According to vdW-DF3-opt2, a slab cut parallel to the (100) plane of HfZrZn4 (t_film ≈ 8 Å, surface ∥ parent {11-20}_hex, Hg replacing the outermost Zn) has a density of states within about 0.2 eV of the Fermi level of 0.760 states/eV per atom.

At the HSE06 hybrid DFT level, a titanium substitutional on gold in L12 AuCu3 [Pm-3m] (substitution level 1/8) (remark: doubtful: a missing or small moment may come from starting with too little spin, or none) shows a density of states within about 0.4 eV of the Fermi level of 0.285 states/eV per atom.

According to r2SCAN-L, a neutral Ga vacancy in Sc4RhZnGa2 [R-3m] (32-atom cell, from the pure elements) (remark: doubtful: it includes the strain energy of another functional's geometry) has a formation energy of 1.8 eV.

At the HSE06 hybrid DFT level, Fr3RbCu3Ag [Fmmm] shows a calculated band gap of 0.0 eV.

At the r2SCAN meta-GGA level, a neutral La vacancy in LaCoSb2 [P4/nmm] (32-atom cell) (remark: doubtful) shows a net spin moment of the cell of 11.71 μB.

At the MACE-MPA-0 (machine-learned potential) level, NaPbIrH6 [F-43m] shows a volume of 12 Å³/atom.

At the HSE06 hybrid DFT level, MgMnSi [P4/nmm] (remark: doubtful: the result may owe much to the strain of another method's geometry) shows a magnetic moment of 1.1 μB/atom.

At the DFT (PBEsol) level, Ti3FeS6 [P-31c] shows a density of states within about 0.4 eV of the Fermi level of 0.671 states/eV per atom, a spin polarisation near the Fermi level of 7.95 % and a largest spin moment on one atom of 1.377 μB.

According to MACE-MPA-0 (machine-learned potential), a cobalt substitutional on palladium in CaPd2NiGa4 [R-3m] (substitution level 1/8) has a substitution energy of 0.8 eV.

According to MS1, a sheet of InSiS3 [P-31m] (1 layer) (remark: doubtful: it includes the strain energy of another functional's geometry) has a formation energy of -0.6 eV/atom.

At the DFT-LDA level, Ba2CaB2S6 [C2/m] shows a calculated band gap of 2.0 eV.

At the DFT (PBEsol) level, a La5SiTe4(1 1 0) slab [I4/m] (14.2 Å thick layer) shows a density of states within about 0.2 eV of the Fermi level of 0.566 states/eV per atom.

According to r2SCAN meta-GGA, neutral antisite palladium on the arsenic sublattice in CoPd5As [P4/mmm] (28 atoms/cell) has a density of states within about 0.4 eV of the Fermi level of 0.633 states/eV per atom, a net spin moment of the cell of 0.000 μB and a largest spin moment on one atom of 2.412 μB.

At the MACE-MPA-0 (machine-learned potential) level, PdCu2Ag6 [Immm] shows a formation energy of 0.0 eV/atom.

According to HSE12, Ag4Cd2Ge2SeSTe6 [Pm] has a calculated band gap of 0.7 eV.

At the DFT (PBEsol) level, a chromium substitutional on molybdenum in AlB2-type molybdenum diboride (substitution level 1/8) shows a density of states within about 0.4 eV of the Fermi level of 0.518 states/eV per atom, a spin polarisation near the Fermi level of 6.73 % and a largest spin moment on one atom of 1.367 μB.

According to PBEsol+SOC, neutral antisite rhodium on the cobalt sublattice in Rh2CoAl3 [P4/mmm] (24 atoms/cell) has a density of states within about 0.4 eV of the Fermi level of 0.330 states/eV per atom, a net spin moment of the cell of 0.496 μB, a largest spin moment on one atom of 0.232 μB and a largest orbital moment on one atom, in size of 0.014 μB.

At the HISS+SOC level, the (101) surface of Cs2PoCl2Br4 [I4/mmm] (18.8 Å film) shows an ionization potential of 7.1 eV.

At the DFT-LDA level, a neutral Cs vacancy in CsHSe [P-1] (36-atom cell, from the pure elements) (remark: doubtful: it includes the strain energy of another functional's geometry) shows a formation energy of 3.6 eV.

According to SOGGA, a (10-10) film of YAgSn (about 8 Å thick, with Cd for the outermost Ag) has a work function of 4.5 eV.

At the r2SCAN+rVV10 level, ZrTi2Te6 [P-31m] shows a density of states within about 0.4 eV of the Fermi level of 0.442 states/eV per atom.

At the BEEF-vdW level, a neutral zirconium-site vacancy (site 1 of 2) in Zr3In [I4/mmm] (36 atoms/cell) shows a density of states within about 0.4 eV of the Fermi level of 1.024 states/eV per atom.

At the r2SCAN meta-GGA level, FeCo4Pd3 [Pm] shows a volume of 13 Å³/atom.

At the PBEsol+DMFT level, a MnFe2Ni3(1 0 0) slab [P4/nmm] (3.5 Å thick layer) shows a largest lasting moment of a d shell in the paramagnet of 3.937 μB and a largest instantaneous moment of a d shell of 4.016 μB.

According to DFT (PBEsol), ZnGa2S2Te2 [P1] has a formation energy of -0.5 eV/atom.

At the HSE06 hybrid DFT level, a slab cut parallel to the (111) plane of EuPd3 (approx. thickness 7 Å, La instead of the outermost Eu) shows a work function of 3.5 eV.

According to TPSS, BaMgBi2O5 [Immm] has an electron effective mass of 0.34 m_e.

According to r2SCAN+D3(BJ), HRhS2 [Pmn2_1] has a volume of 16 Å³/atom.

At the r2SCAN meta-GGA level, Zr3Ni2Si4 [C2/m] shows a formation energy of -0.9 eV/atom.

According to r2SCAN meta-GGA, an antimony substitutional on tellurium (3-fold site) in LaMnOTe2 [C2/m] (substitution level 1/12) (remark: not the ground state) has a density of states within about 0.4 eV of the Fermi level of 0.213 states/eV per atom, a net spin moment of the cell of 23.64 μB and a largest spin moment on one atom of 4.120 μB.

At the r2SCAN meta-GGA level, a slab cut parallel to the (100) plane of RhNi3 (~8 Å slab cut parallel to {0001} of the hexagonal parent structure, with Co occupying the outermost Ni sites) shows a magnetic moment of 1.3 μB/atom.

At the HSE06 hybrid DFT level, an In2Al2PSb3(0 1 0) slab [Cm] (4.4 Å thick layer) shows a mean distance to the nearest neighbour of 2.520 Å, a distance between the film's outermost nuclei of 3.160 Å and a shortest distance between two atoms of 2.323 Å.